Q: What does r2SCAN give for CaGa₂Te₄ [I422]?
A: The bulk modulus B_0 is 29 GPa.

Q: What does r2SCAN give for Pd₂Zn [Pnma]?
A: The bulk modulus B_0 is 166 GPa.

Task: estimate the r2SCAN result for SrPt₂As₂ [P2₁/c].
Answer: bulk modulus B_0 104 GPa

Q: What does r2SCAN give for ZnBeS₂ [R3m]?
A: The bulk modulus B_0 is 86 GPa.

Task: estimate the r2SCAN result for BaLa₂Te₃ [P3̄m1].
Answer: bulk modulus B_0 47 GPa

Q: What does r2SCAN give for Mo₂AlC MAX phase?
A: The bulk modulus B_0 is 209 GPa.

Q: What does r²SCAN+rVV10 give for Cu₂CdSnSe₂S₂ [C2]?
A: The bulk modulus B_0 is 69 GPa.

Q: What does r2SCAN give for Y₂MgNi₂ [P4/mbm]?
A: The bulk modulus B_0 is 74 GPa.

Q: What does r2SCAN give for BaPb₃ [R3̄m]?
A: The bulk modulus B_0 is 32 GPa.

Q: What does r2SCAN give for Mg₂SnGeP₄ [I4̄]?
A: The bulk modulus B_0 is 67 GPa.

Task: estimate the r2SCAN result for HfW [Pm3̄m].
Answer: bulk modulus B_0 184 GPa

Q: What does r²SCAN+rVV10 give for Zn₄Se₃S [R3m]?
A: The bulk modulus B_0 is 71 GPa.